DFT results

WC gives the (001) surface of Ta2NbSi6 [C222] (19.7 Å film) (remark: doubtful: it includes the strain energy of another functional's geometry) a surface formation energy of 2.59 J m⁻². DFT-PBE predicts that the (010) surface of orthorhombic MgSiN2 [Pna21] (16.2 Å film) has a surface formation energy of 1.93 J m⁻². PET-OMAD-S (machine-learned potential) predicts that a β-Sn3N4(0001) slab [P63/m] (d_slab = 6.9 Å) has a surface formation energy of 1.32 J m⁻². DFT (LDA) predicts that a GaLiS2(11-20) slab [P3m1] (d_slab = 3.8 Å) (remark: doubtful: it includes the strain energy of another functional's geometry) has a surface formation energy of 0.41 J m⁻². optB86b-vdW predicts that the (110) surface of NiCuAl2 [P4/mmm] (4.1 Å film) (remark: doubtful: it includes the strain energy of another functional's geometry) has a surface formation energy of 1.54 J m⁻². RPBE gives a rock salt ScSb(001) slab (d_slab = 5.9 Å) (remark: doubtful: it includes the strain energy of another functional's geometry) a surface formation energy of 0.38 J m⁻². MACE-MPA-0 (machine-learned potential) gives a L21 InCu2Sc(110) slab (d_slab = 6.7 Å) a surface formation energy of 1.16 J m⁻². DFT-PBEsol gives a SnPb2Se3(11-20) slab [P-3m1] (d_slab = 4.3 Å) a surface formation energy of 0.26 J m⁻². DFT-PBEsol gives the (100) surface of RuNiGeSi [P21] (9.4 Å film) (remark: doubtful: it includes the strain energy of another functional's geometry) a surface formation energy of 1.80 J m⁻². MACE-MPA-0 (machine-learned potential) predicts that a TiTaC2(110) slab [P4/mmm] (d_slab = 8.8 Å) has a surface formation energy of 2.04 J m⁻². rev-vdW-DF2 predicts that an AlGa3N3P(010) slab [Cm] (d_slab = 5.0 Å) (remark: doubtful: it includes the strain energy of another functional's geometry) has a surface formation energy of 1.21 J m⁻². DFT-PBE gives a TiSi(100) slab [Cmmm] (d_slab = 9.0 Å) a surface formation energy of 1.64 J m⁻². DFT (r2SCAN) predicts that the (110) surface of WMoN [I41md] (6.0 Å film) (remark: doubtful: it includes the strain energy of another functional's geometry) has a surface formation energy of 2.89 J m⁻². PET-OMat-S (machine-learned potential) predicts that an AlNiRuTi(110) slab [P4mm] (d_slab = 8.7 Å) has a surface formation energy of 1.89 J m⁻². MACE-MPA-0 (machine-learned potential) gives a Pt(111) slab (d_slab = 6.9 Å) a surface formation energy of 1.56 J m⁻². Experiment gives Pt (Fm-3m) a mean surface energy of 2.28 J/m² (polycrystal). PW91 predicts that an Al5P2As3(100) slab [Imm2] (d_slab = 7.9 Å) (remark: doubtful: it includes the strain energy of another functional's geometry) has a surface formation energy of 0.78 J m⁻².